Computed values

PBEsol gives MgAlTi6N8 (Fm-3m) (wavelength: 633, thickness: 10) a redness a* less yellowness b* of 26. r²SCAN gives D022 hafnium trialuminide (I4/mmm) a redness a* less yellowness b* of 1.0. r²SCAN predicts that Li4CuAl4Si3 (P-43m) has a redness a* less yellowness b* of 28. r²SCAN predicts that Sc3Ti4N7 (R3) has a redness a* less yellowness b* of 25. r²SCAN predicts that CaMg3Cu20CdZn15 (R3m) (wavelength: 633, thickness: 10) has a redness a* less yellowness b* of 6.0. r²SCAN gives CaTb3Sc4Te8 (R-3m) a redness a* less yellowness b* of 44. r²SCAN predicts that Cs4Cu10Au5 (P4/n) (wavelength: 633, thickness: 10) has a redness a* less yellowness b* of -1.0.